| crystal | symmetry | method | reflectivity (450 nm) [%] | reflectivity (550 nm) [%] | reflectivity (633 nm) [%] | reflectivity (650 nm) [%] |
|---|---|---|---|---|---|---|
| La3HfBi5 | P63/mcm | r2SCAN+rVV10 | 50 | 51 | 50 | 50 |
| Cu1 Ga2 Ni2 | P4/mbm | r²SCAN | 54 | 55 | 50 | 49 |
| C3 Ge1 Zr4 | P6_3/mmc | r²SCAN | 47 | 48 | 51 | 51 |
| Ag3 Au1 Ba1 | I4mm | r²SCAN | 52 | 59 | 61 | 62 |
| domeykite (Cu3As) | - | r²SCAN | 48 | 53 | 56 | 57 |
| SrCaAgGa | F-43m | r²SCAN | 53 | 47 | 42 | 43 |
| As2 Ca1 Ni2 Sr1 | P-3m1 | r²SCAN | 34 | 40 | 48 | 51 |
| LiCa2Ge3 | Pnnm | r²SCAN | 41 | 40 | 39 | 39 |
| In1 Rh4 Te8 | F-43m | r2SCAN+rVV10 | 43 | 45 | 42 | 41 |
| In1 Nb1 Ta2 | P4/mmm | r²SCAN | 54 | 51 | 54 | 55 |
| B1 Pd4 | I4_1/amd | r²SCAN | 53 | 60 | 63 | 63 |
| Al3 Au1 Ir2 Zr3 | P-62m | r²SCAN | 50 | 56 | 57 | 57 |
| Al4 Sn1 Y1 | F-43m | r²SCAN | 70 | 73 | 75 | 77 |
| Ag3 Ga8 La3 | Immm | r²SCAN | 61 | 60 | 59 | 59 |
| Ca1 Ni4 Sn1 | F-43m | r²SCAN | 46 | 46 | 50 | 54 |
| Cr4 Nb1 Sn1 | F-43m | r²SCAN | 56 | 65 | 59 | 60 |
| Ag1 Al3 Ge4 Sr2 | P-4m2 | r²SCAN | 54 | 51 | 51 | 51 |
| Ba2 Cu1 Ga4 Pt3 | P-4m2 | r²SCAN | 49 | 62 | 61 | 62 |
| Ni1 Rh3 | Pmmm | r²SCAN | 75 | 79 | 81 | 81 |
| B6 C3 Ce2 Sc1 | P6/mmm | r²SCAN | 44 | 54 | 54 | 54 |
| LiIrPt2 | Cmmm | r²SCAN | 69 | 75 | 76 | 77 |
| Co1 Fe3 | R-3m | r²SCAN | 54 | 54 | 54 | 54 |
| In3 La4 Mg1 | I4/mmm | r²SCAN | 58 | 59 | 55 | 55 |
| Bi1 Pd6 Sb1 Sr2 | C2/m | r²SCAN | 50 | 51 | 52 | 52 |
| Mg1 Sb2 Sr1 | I4/mmm | r2SCAN+rVV10 | 34 | 23 | 21 | 22 |
| Ge1 Pt1 Y1 | P-6m2 | r²SCAN | 39 | 52 | 53 | 54 |
| Zr4IrPd | Cmmm | r²SCAN | 55 | 58 | 60 | 61 |
| Cu3 Hf1 Se4 | P-43m | r²SCAN | 23 | 16 | 16 | 16 |
| Ga1 Ge3 La2 Pd4 | P-4m2 | r²SCAN | 40 | 49 | 57 | 57 |
| Au2 In1 Mg1 | Pmmn | r²SCAN | 79 | 80 | 78 | 78 |
| Al1 Ga1 Ta1 | Cmcm | r²SCAN | 46 | 45 | 47 | 48 |
| Hf3 Ir2 Zn1 | Cmmm | r²SCAN | 40 | 53 | 56 | 56 |